{"formula": "wet-etch step in which aqueous HF₂⁻ breaks the Si-O bond of the SiO₂ cluster model Si(OH)₃-OSiH₃", "case": "no further explicit waters, etchant at 1 mol/L, associative path", "xc": "LC-ωPBE-D3(BJ)/SMD//B3LYP-D4", "remark": "this method missed its lab check; with so few waters the separated reactants lie too high, so the etchant seems too reactive", "complexation free energy at 25 °C (reactant complex minus separated reactants) [kJ/mol]": -2.1, "free energy of the Si–F bond-forming transition state TS1 relative to the isolated reactants at 25 °C [kJ/mol]": 33.8, "Gibbs free energy change for forming the intermediate adduct from the separated reactants at 25 °C [kJ/mol]": 19.9, "relative Gibbs energy of TS2 (Si-O cleavage and H transfer, 25 °C, separated reactants = 0) [kJ/mol]": 37.2, "Gibbs free energy of the product complex relative to the separated reactants at 25 °C [kJ/mol]": -3.0}
{"formula": "the aqueous cleavage of the Si-O bond of Si(OH)3-OSi(OH)3 (a cluster model of SiO2) by F⁻", "case": "4 further explicit waters, etchant at 1 mol/L, associative path", "xc": "LC-ωPBE-D3(BJ)/SMD//B3LYP-D4", "remark": "this method missed its lab check", "complexation free energy at 25 °C (reactant complex minus separated reactants) [kJ/mol]": -7.9, "free energy of the Si–F bond-forming transition state TS1 relative to the isolated reactants at 25 °C [kJ/mol]": 28.1, "Gibbs free energy change for forming the intermediate adduct from the separated reactants at 25 °C [kJ/mol]": 10.0, "Gibbs free energy change ΔG on going from the separated reactants to the second TS (Si–O scission) at 25 °C [kJ/mol]": 56.2, "Gibbs free energy of the product complex relative to the separated reactants at 25 °C [kJ/mol]": 24.4}